{"compound": "Ti4VC5", "space_group": "R-3m", "method": "r²SCAN", "formation energy [eV atom⁻¹]": -0.90}
{"compound": "tetragonal WTaTi2C4", "space_group": "I-4m2", "method": "r²SCAN", "formation energy [eV atom⁻¹]": -0.71}
{"compound": "monoclinic Te7S2", "space_group": "C2", "method": "perturbation theory (r2SCAN)", "electronic relative permittivity ε_el provided to AMSET": 18.5}
{"compound": "orthorhombic MoW5", "space_group": "Cmmm", "system": "(001) surface plane", "method": "r2SCAN+rVV10", "surface energy per unit area [J/m^2]": 3.83}
{"compound": "tetragonal Al2NbTi", "space_group": "P4/mmm", "system": "spin-orbit: if heavy", "method": "isotropic Eliashberg theory in r2SCAN", "superconducting critical temperature T_c (isotropic Migdal–Eliashberg, r2SCAN, with any spin–orbit coupling correction) [K]": 1.2}
{"compound": "orthorhombic MnCaSiS4", "space_group": "I222", "method": "r²SCAN", "modulus of elasticity in shear [GPa]": 17, "tensile modulus [GPa]": 43}
{"compound": "rhombohedral YBO3", "space_group": "R-3c", "method": "r²SCAN", "modulus of elasticity in shear [GPa]": 59, "tensile modulus [GPa]": 157}
{"compound": "Al5Gd3O12 garnet", "method": "r²SCAN", "formation energy [eV atom⁻¹]": -3.52}